{"formula": "bare TiN(100)", "case": "reaction SiMe2(C2H4CF3)(NMe2) → C7H15F3NSi* + H* (by C-H scission, with the H going to the surface's N; SiMe2(C2H4CF3)(NMe2) = (dimethylamino)dimethyl(3,3,3-trifluoropropyl)silane), 1.16 nm² cell", "xc": "r2SCAN+rVV10", "remark": "crowded by its periodic images", "d_TS(H–N) of the bond formed in the reaction [Å]": 1.18, "d_TS(C–H) of the bond cleaved in the reaction [Å]": 1.55, "lower limit of the transition-state imaginary frequency [cm⁻¹]": 590}
{"formula": "OH-terminated amorphous HfO2 (6.7 OH nm⁻²)", "case": "reaction C6H4N3* + H* → benzotriazole at a full inhibitor layer of benzotriazole (bound by benzotriazole + OH* → C6H4N3* + H2O; 4.2 per nm²), supercell area of 1.19 nm²", "xc": "r2SCAN+rVV10", "remark": "one patch of a glass that a learned potential made", "d_TS(H–N) of the bond formed in the reaction [Å]": 1.27, "d_TS(O–H) of the bond cleaved in the reaction [Å]": 1.22, "N-Hf interatomic distance at the TS geometry (shorter of two bonds broken in the reaction) [Å]": 2.39, "nitrogen–hafnium distance in the transition state for the longer of the two such bonds broken in the reaction [Å]": 3.07, "lower limit of the transition-state imaginary frequency [cm⁻¹]": 761, "ZPE contribution to the barrier height [eV]": -0.09}
{"formula": "O-bound bis(tert-butylimido)(dimethylamido)molybdenum fragment from the reaction of Mo(NtBu)2(NMe2)2 with surface O-H (byproduct HNMe2) on amorphous TiO2 having 4.1 OH per nm²", "case": "reaction Mo(NtBu)2(NMe2)* + H2 → MoH(NtBu)(NHtBu)(NMe2)* (with further changes of bonds), supercell area of 1.46 nm²", "xc": "r2SCAN+rVV10", "remark": "one patch of a glass that a learned potential made; other bonds change too; the precursor's own reaction is doubtful", "d_TS(H–N) of the bond formed in the reaction [Å]": 1.34, "d_TS(Mo–H) of the bond formed in the reaction [Å]": 1.80, "H-H separation in the transition state, bond broken in the reaction [Å]": 1.13, "lower limit of the transition-state imaginary frequency [cm⁻¹]": 1162}
{"formula": "amorphous Ta2O5 with 4.7 OH per nm², carrying the product of O-H* + Mo(NtBu)2(NMe2)2 → O-Mo(NtBu)2(NMe2)* + HNMe2", "case": "reaction Mo(NtBu)2(NMe2)* + H2 → MoH(NtBu)(NHtBu)(NMe2)*, 1.27 nm² cell", "xc": "r2SCAN+rVV10", "remark": "one patch of a glass that a learned potential made; the reference surface relaxed to a lower form; the slab has a lower form", "d_TS(H–N) of the bond formed in the reaction [Å]": 1.33, "d_TS(Mo–H) of the bond formed in the reaction [Å]": 1.84, "H-H separation in the transition state, bond broken in the reaction [Å]": 1.12, "lower limit of the transition-state imaginary frequency [cm⁻¹]": 1339}